Task: estimate the r²SCAN result for B2 lithium auride.
Answer: average Bader volume per Li atom 3.1 Å3 and average Bader volume per Au atom 26.5 Å3

Task: estimate the r²SCAN result for VNiP2 (space group Pnma, #62).
Answer: ε_2 at 0.5 eV excluding the intraband (Drude) term 47, ε_2 at 0.75 eV excluding the intraband (Drude) term 33, ε_2 at 1 eV excluding the intraband (Drude) term 31, ε_2 at 1.25 eV excluding the intraband (Drude) term 27, ε_2 at 1.5 eV excluding the intraband (Drude) term 21 and ε_2 at 2 eV excluding the intraband (Drude) term 18

Q: What does r²SCAN+rVV10 give for Ca2Rh (space group I4/mmm, #139)?
A: The reflectance at 450 nm is 53 %, the reflectance at 550 nm is 53 %, the reflectance at 633 nm is 58 % and the reflectance at 650 nm is 59 %.

Task: estimate the r²SCAN+rVV10 result for Y4SbAsSe2 (space group P2/m, #10).
Answer: spectral width of the hyperbolic regime 0.00 eV and average interband ε₂ between 800 and 2500 nm 4.1

Q: What does r²SCAN give for BaIn3Ge2 (space group C2/m, #12)?
A: The volume-normalized absorption cross section of a small nanosphere in water (400–700 nm) is 11 μm²/μm³ and the volume-normalized absorption cross section of a small nanosphere in water (700–1350 nm) is 4.0 μm²/μm³.

Q: What does r²SCAN+U give for MgMnGe2O6 (space group C2/c)?
A: The net magnetic moment μ is 0.0 μB per atom.

Task: estimate the r²SCAN result for Nb3V3Sb2 (space group Pmm2, #25).
Answer: unscreened plasma frequency 2.08 eV, RMS Fermi velocity 2.77 ×10⁵ m/s, resistivity–mean free path product (ρλ) 33.9 ×10⁻¹⁶ Ω m², plasma frequency along the direction where it is lowest 2.01 eV, Drude plasma energy (maximum over directions) 2.21 eV and electrical resistivity times electron mean free path (ρ·λ) for transport along the best axis 32.1 ×10⁻¹⁶ Ω m²

Q: What does r²SCAN give for ordered Rb1.5K0.5TlH3 (space group P-3m1, #164)?
A: The electron effective mass in the ab plane is 0.41 mₑ and the electron effective mass along c is 0.42 mₑ.